scalar-relativistic CCSD(T) predicts that the chlorine–niobium neutral-atom pair in isolation (lowest-lying state found, measured from the free-atom dissociation limit) (remark: not checked against measurements) has an energy relative to the separated atoms at R = 0.8 Å of 294.6 eV, an energy relative to the separated atoms at R = 0.9 Å of 187.7 eV, an energy relative to the separated atoms at R = 1 Å of 118.9 eV, an energy relative to the separated atoms at R = 1.1 Å of 76.84 eV, an energy relative to the separated atoms at R = 1.2 Å of 49.93 eV and an energy relative to the separated atoms at R = 1.3 Å of 31.32 eV.

scalar-relativistic CCSD(T) gives the antimony–platinum neutral-atom pair in isolation (lowest-lying state found, measured from the free-atom dissociation limit) (remark: not checked against measurements; lacks spin-orbit coupling, which matters here) an energy relative to the separated atoms at R = 2 Å of -0.991 eV and an energy relative to the separated atoms at R = 2.2 Å of -2.889 eV.

scalar-relativistic ωB97M-V predicts that an isolated pair of neutral Br and Mo atoms (lowest electronic state found, relative to the separate atoms) (remark: not checked against measurements) has an energy relative to the separated atoms at R = 0.7 Å of 702.8 eV, an energy relative to the separated atoms at R = 0.8 Å of 438.2 eV, an energy relative to the separated atoms at R = 0.9 Å of 281.3 eV, an energy relative to the separated atoms at R = 1 Å of 182.5 eV, an energy relative to the separated atoms at R = 1.1 Å of 118.8 eV and an energy relative to the separated atoms at R = 1.2 Å of 77.38 eV.

scalar-relativistic Hartree-Fock predicts that the copper–lanthanum neutral-atom pair in isolation (lowest-lying state found, measured from the free-atom dissociation limit) (remark: not checked against measurements) has an energy relative to the separated atoms at R = 0.7 Å of 740.1 eV, an energy relative to the separated atoms at R = 0.8 Å of 439.1 eV, an energy relative to the separated atoms at R = 0.9 Å of 261.1 eV, an energy relative to the separated atoms at R = 1 Å of 158.7 eV, an energy relative to the separated atoms at R = 1.1 Å of 99.62 eV and an energy relative to the separated atoms at R = 1.2 Å of 64.15 eV.

scalar-relativistic r2SCAN predicts that the antimony–lanthanum neutral-atom pair in isolation (lowest-lying state found, measured from the free-atom dissociation limit) (remark: not checked against measurements) has an energy relative to the separated atoms at R = 0.35 Å of 10249.8 eV, an energy relative to the separated atoms at R = 0.4 Å of 7135.0 eV, an energy relative to the separated atoms at R = 0.45 Å of 5102.3 eV, an energy relative to the separated atoms at R = 0.5 Å of 3734.1 eV, an energy relative to the separated atoms at R = 0.6 Å of 2047.2 eV and an energy relative to the separated atoms at R = 0.7 Å of 1224.7 eV.

scalar-relativistic CCSD(T) predicts that the carbon–lead neutral-atom pair in isolation (lowest-lying state found, measured from the free-atom dissociation limit) (remark: not checked against measurements) has an energy relative to the separated atoms at R = 0.3 Å of 3182.4 eV, an energy relative to the separated atoms at R = 0.35 Å of 2154.8 eV, an energy relative to the separated atoms at R = 0.4 Å of 1512.6 eV, an energy relative to the separated atoms at R = 0.45 Å of 1095.5 eV, an energy relative to the separated atoms at R = 0.5 Å of 810.0 eV and an energy relative to the separated atoms at R = 0.6 Å of 456.8 eV.

scalar-relativistic ωB97M-V gives an isolated pair of neutral N and Ga atoms (lowest electronic state found, relative to the separate atoms) (remark: not checked against measurements) an energy relative to the separated atoms at R = 1.5 Å of -0.184 eV and an energy relative to the separated atoms at R = 1.6 Å of -1.290 eV.

scalar-relativistic LDA gives the rhodium–thallium neutral-atom pair in isolation (lowest-lying state found, measured from the free-atom dissociation limit) (remark: not checked against measurements; lacks spin-orbit coupling, which matters here) an energy relative to the separated atoms at R = 1.1 Å of 188.4 eV, an energy relative to the separated atoms at R = 1.2 Å of 121.8 eV, an energy relative to the separated atoms at R = 1.3 Å of 78.28 eV, an energy relative to the separated atoms at R = 1.4 Å of 49.72 eV, an energy relative to the separated atoms at R = 1.5 Å of 30.89 eV and an energy relative to the separated atoms at R = 1.6 Å of 18.46 eV.

scalar-relativistic ωB97M-V predicts that the titanium–hafnium neutral-atom pair in isolation (lowest-lying state found, measured from the free-atom dissociation limit) (remark: not checked against measurements) has an energy relative to the separated atoms at R = 0.3 Å of 8901.9 eV, an energy relative to the separated atoms at R = 0.35 Å of 5926.1 eV, an energy relative to the separated atoms at R = 0.4 Å of 4040.6 eV, an energy relative to the separated atoms at R = 0.45 Å of 2807.6 eV, an energy relative to the separated atoms at R = 0.5 Å of 2001.0 eV and an energy relative to the separated atoms at R = 0.6 Å of 1087.6 eV.

scalar-relativistic Hartree-Fock predicts that an isolated pair of neutral Ru and Pb atoms (lowest electronic state found, relative to the separate atoms) (remark: not checked against measurements; lacks spin-orbit coupling, which matters here) has an energy relative to the separated atoms at R = 1.1 Å of 200.6 eV, an energy relative to the separated atoms at R = 1.2 Å of 133.8 eV, an energy relative to the separated atoms at R = 1.3 Å of 90.10 eV, an energy relative to the separated atoms at R = 1.4 Å of 61.15 eV, an energy relative to the separated atoms at R = 1.5 Å of 41.36 eV and an energy relative to the separated atoms at R = 1.6 Å of 27.89 eV.

scalar-relativistic MP2 predicts that the nickel–cadmium neutral-atom pair in isolation (lowest-lying state found, measured from the free-atom dissociation limit) (remark: not checked against measurements) has an energy relative to the separated atoms at R = 0.8 Å of 367.8 eV, an energy relative to the separated atoms at R = 0.9 Å of 231.6 eV, an energy relative to the separated atoms at R = 1 Å of 148.2 eV, an energy relative to the separated atoms at R = 1.1 Å of 95.32 eV, an energy relative to the separated atoms at R = 1.2 Å of 61.33 eV and an energy relative to the separated atoms at R = 1.3 Å of 39.10 eV.

scalar-relativistic ωB97M-V predicts that the hydrogen–iridium neutral-atom pair in isolation (lowest-lying state found, measured from the free-atom dissociation limit) (remark: not checked against measurements; lacks spin-orbit coupling, which matters here) has an energy relative to the separated atoms at R = 0.45 Å of 180.0 eV, an energy relative to the separated atoms at R = 0.5 Å of 131.1 eV, an energy relative to the separated atoms at R = 0.6 Å of 71.29 eV, an energy relative to the separated atoms at R = 0.7 Å of 39.42 eV, an energy relative to the separated atoms at R = 0.8 Å of 21.55 eV and an energy relative to the separated atoms at R = 0.9 Å of 11.13 eV.

scalar-relativistic CCSD(T) gives an isolated pair of neutral He and Bi atoms (lowest electronic state found, relative to the separate atoms) (remark: not checked against measurements; lacks spin-orbit coupling, which matters here) an energy relative to the separated atoms at R = 3.25 Å of 0.038 eV.

scalar-relativistic ωB97M-V predicts that the iron–gold neutral-atom pair in isolation (lowest-lying state found, measured from the free-atom dissociation limit) (remark: not checked against measurements) has an energy relative to the separated atoms at R = 0.8 Å of 430.3 eV, an energy relative to the separated atoms at R = 0.9 Å of 256.9 eV, an energy relative to the separated atoms at R = 1 Å of 158.2 eV, an energy relative to the separated atoms at R = 1.1 Å of 99.93 eV, an energy relative to the separated atoms at R = 1.2 Å of 64.41 eV and an energy relative to the separated atoms at R = 1.3 Å of 41.67 eV.

scalar-relativistic PBE0 predicts that an isolated pair of neutral S and Ag atoms (lowest electronic state found, relative to the separate atoms) (remark: not checked against measurements) has an energy relative to the separated atoms at R = 2 Å of -1.623 eV and an energy relative to the separated atoms at R = 2.2 Å of -2.224 eV.

scalar-relativistic CCSD(T) predicts that an isolated pair of neutral Be and Na atoms (lowest electronic state found, relative to the separate atoms) (remark: not checked against measurements) has an energy relative to the separated atoms at R = 2 Å of 1.170 eV, an energy relative to the separated atoms at R = 2.2 Å of 0.506 eV, an energy relative to the separated atoms at R = 2.4 Å of 0.139 eV and an energy relative to the separated atoms at R = 2.6 Å of -0.040 eV.

scalar-relativistic CCSD(T) gives an isolated pair of neutral Ge and Kr atoms (lowest electronic state found, relative to the separate atoms) (remark: not checked against measurements) an energy relative to the separated atoms at R = 1.4 Å of 29.64 eV, an energy relative to the separated atoms at R = 1.5 Å of 20.29 eV, an energy relative to the separated atoms at R = 1.6 Å of 13.92 eV, an energy relative to the separated atoms at R = 1.8 Å of 6.593 eV, an energy relative to the separated atoms at R = 2 Å of 3.121 eV and an energy relative to the separated atoms at R = 2.2 Å of 1.445 eV.

scalar-relativistic MP2 predicts that the argon–platinum neutral-atom pair in isolation (lowest-lying state found, measured from the free-atom dissociation limit) (remark: not checked against measurements; lacks spin-orbit coupling, which matters here) has an energy relative to the separated atoms at R = 1.6 Å of 7.978 eV, an energy relative to the separated atoms at R = 1.8 Å of 2.340 eV, an energy relative to the separated atoms at R = 2 Å of 0.362 eV, an energy relative to the separated atoms at R = 2.2 Å of -0.152 eV, an energy relative to the separated atoms at R = 2.4 Å of -0.157 eV and an energy relative to the separated atoms at R = 2.6 Å of -0.043 eV.

scalar-relativistic PBE0 predicts that the zirconium–silver neutral-atom pair in isolation (lowest-lying state found, measured from the free-atom dissociation limit) (remark: not checked against measurements) has an energy relative to the separated atoms at R = 0.3 Å of 11068.1 eV, an energy relative to the separated atoms at R = 0.35 Å of 7585.8 eV, an energy relative to the separated atoms at R = 0.4 Å of 5293.8 eV, an energy relative to the separated atoms at R = 0.45 Å of 3734.4 eV, an energy relative to the separated atoms at R = 0.5 Å of 2721.8 eV and an energy relative to the separated atoms at R = 0.6 Å of 1556.1 eV.

scalar-relativistic ωB97M-V predicts that the yttrium–lead neutral-atom pair in isolation (lowest-lying state found, measured from the free-atom dissociation limit) (remark: not checked against measurements) has an energy relative to the separated atoms at R = 0.35 Å of 10782.9 eV, an energy relative to the separated atoms at R = 0.4 Å of 7436.6 eV, an energy relative to the separated atoms at R = 0.45 Å of 5213.5 eV, an energy relative to the separated atoms at R = 0.5 Å of 3728.9 eV, an energy relative to the separated atoms at R = 0.6 Å of 2053.4 eV and an energy relative to the separated atoms at R = 0.7 Å of 1210.9 eV.

scalar-relativistic r2SCAN predicts that the argon–technetium neutral-atom pair in isolation (lowest-lying state found, measured from the free-atom dissociation limit) (remark: not checked against measurements) has an energy relative to the separated atoms at R = 0.6 Å of 810.0 eV, an energy relative to the separated atoms at R = 0.7 Å of 494.9 eV and an energy relative to the separated atoms at R = 0.8 Å of 306.1 eV.

scalar-relativistic MP2 predicts that an isolated pair of neutral Ti and Tl atoms (lowest electronic state found, relative to the separate atoms) (remark: not checked against measurements; lacks spin-orbit coupling, which matters here) has an energy relative to the separated atoms at R = 1.8 Å of 8.088 eV, an energy relative to the separated atoms at R = 2 Å of 3.301 eV, an energy relative to the separated atoms at R = 2.2 Å of 0.447 eV and an energy relative to the separated atoms at R = 2.4 Å of -0.144 eV.

scalar-relativistic MP2 predicts that the neon–magnesium neutral-atom pair in isolation (lowest-lying state found, measured from the free-atom dissociation limit) (remark: not checked against measurements) has an energy relative to the separated atoms at R = 0.8 Å of 90.69 eV, an energy relative to the separated atoms at R = 0.9 Å of 54.60 eV, an energy relative to the separated atoms at R = 1 Å of 32.79 eV, an energy relative to the separated atoms at R = 1.1 Å of 19.89 eV, an energy relative to the separated atoms at R = 1.2 Å of 12.26 eV and an energy relative to the separated atoms at R = 1.3 Å of 7.726 eV.

scalar-relativistic CCSD(T) predicts that an isolated pair of neutral Si and Rb atoms (lowest electronic state found, relative to the separate atoms) (remark: not checked against measurements) has an energy relative to the separated atoms at R = 0.7 Å of 365.7 eV, an energy relative to the separated atoms at R = 0.8 Å of 237.9 eV, an energy relative to the separated atoms at R = 0.9 Å of 162.6 eV, an energy relative to the separated atoms at R = 1 Å of 113.1 eV, an energy relative to the separated atoms at R = 1.1 Å of 77.97 eV and an energy relative to the separated atoms at R = 1.2 Å of 53.37 eV.

scalar-relativistic PBE0 gives the cobalt–zinc neutral-atom pair in isolation (lowest-lying state found, measured from the free-atom dissociation limit) (remark: not checked against measurements) an energy relative to the separated atoms at R = 0.25 Å of 8534.1 eV, an energy relative to the separated atoms at R = 0.3 Å of 5530.3 eV, an energy relative to the separated atoms at R = 0.35 Å of 3792.9 eV, an energy relative to the separated atoms at R = 0.4 Å of 2580.7 eV, an energy relative to the separated atoms at R = 0.45 Å of 1767.2 eV and an energy relative to the separated atoms at R = 0.5 Å of 1242.1 eV.

scalar-relativistic MP2 predicts that the nickel–tellurium neutral-atom pair in isolation (lowest-lying state found, measured from the free-atom dissociation limit) (remark: not checked against measurements) has an energy relative to the separated atoms at R = 0.3 Å of 8993.9 eV, an energy relative to the separated atoms at R = 0.5 Å of 2160.1 eV, an energy relative to the separated atoms at R = 0.6 Å of 1157.7 eV, an energy relative to the separated atoms at R = 0.9 Å of 256.1 eV, an energy relative to the separated atoms at R = 1 Å of 155.9 eV and an energy relative to the separated atoms at R = 1.1 Å of 94.88 eV.

scalar-relativistic Hartree-Fock gives an isolated pair of neutral In and Au atoms (lowest electronic state found, relative to the separate atoms) (remark: not checked against measurements) an energy relative to the separated atoms at R = 0.9 Å of 502.9 eV, an energy relative to the separated atoms at R = 1 Å of 321.9 eV, an energy relative to the separated atoms at R = 1.1 Å of 209.2 eV, an energy relative to the separated atoms at R = 1.2 Å of 137.7 eV, an energy relative to the separated atoms at R = 1.3 Å of 91.23 eV and an energy relative to the separated atoms at R = 1.4 Å of 59.69 eV.

scalar-relativistic Hartree-Fock predicts that the chlorine–antimony neutral-atom pair in isolation (lowest-lying state found, measured from the free-atom dissociation limit) (remark: not checked against measurements) has an energy relative to the separated atoms at R = 0.6 Å of 941.3 eV, an energy relative to the separated atoms at R = 0.7 Å of 561.4 eV, an energy relative to the separated atoms at R = 0.8 Å of 345.4 eV, an energy relative to the separated atoms at R = 0.9 Å of 222.9 eV, an energy relative to the separated atoms at R = 1 Å of 149.4 eV and an energy relative to the separated atoms at R = 1.1 Å of 102.2 eV.

scalar-relativistic LDA predicts that the yttrium–iodine neutral-atom pair in isolation (lowest-lying state found, measured from the free-atom dissociation limit) (remark: not checked against measurements) has an energy relative to the separated atoms at R = 2.4 Å of -3.875 eV.

scalar-relativistic LDA predicts that the cadmium–tellurium neutral-atom pair in isolation (lowest-lying state found, measured from the free-atom dissociation limit) (remark: not checked against measurements) has an energy relative to the separated atoms at R = 2.4 Å of -1.372 eV and an energy relative to the separated atoms at R = 2.6 Å of -1.369 eV.

scalar-relativistic LDA gives the bromine–silver neutral-atom pair in isolation (lowest-lying state found, measured from the free-atom dissociation limit) (remark: not checked against measurements) an energy relative to the separated atoms at R = 1.3 Å of 42.50 eV, an energy relative to the separated atoms at R = 1.4 Å of 25.96 eV, an energy relative to the separated atoms at R = 1.5 Å of 15.24 eV, an energy relative to the separated atoms at R = 1.6 Å of 8.231 eV, an energy relative to the separated atoms at R = 1.8 Å of 0.684 eV and an energy relative to the separated atoms at R = 2 Å of -2.359 eV.

scalar-relativistic PBE0 predicts that the iodine–platinum neutral-atom pair in isolation (lowest-lying state found, measured from the free-atom dissociation limit) (remark: not checked against measurements; lacks spin-orbit coupling, which matters here) has an energy relative to the separated atoms at R = 2 Å of -0.270 eV and an energy relative to the separated atoms at R = 2.2 Å of -2.403 eV.